First-principles data

| Formula | Space group | Case | Method | Bulk modulus B_0 [GPa] |
|---|---|---|---|---|
| NbWGe2Si2 | Cm, No. 8 | - | SevenNet-0 (machine-learned potential) | 161 |
| PtV4 | R-3m, No. 166 | - | PET-OMat-S (machine-learned potential) | 202 |
| ZnCaC2N4 | R-3m, No. 166 | superlattice with 1/1 periodicity | PET-OMat-S (machine-learned potential) | 82 |
| Cu2YBaGe2 | P-3m1, No. 164 | - | PET-OMat-S (machine-learned potential) | 62 |